Calculated properties

HZO (HfZrO4) in Pc, no. 7, (W_Hf–Si_Hf) defect complex, polar orthorhombic phase, Hf and Zr in alternate (001) planes, charge +1, spin 1/2, about C1 symmetry, nucleus: W with 7 O at 1.87 to 2.36 Å, part of the defect and with the most spin
functional: HSE06
remark: transition-metal guests' couplings missed their lab check; much of the isotropic part may be the PAW potential's error; the PAW potential made test molecules' isotropic parts too large; the orbital term is left out, and may be large; the isotropic part lacks core polarization; in a test radical the isotropic part was over 25% off the all-electron value
principal ¹⁸³W hyperfine value (smallest in size): -142 MHz
principal ¹⁸³W hyperfine value (middle in size): -151 MHz
principal ¹⁸³W hyperfine value (largest in size): -254 MHz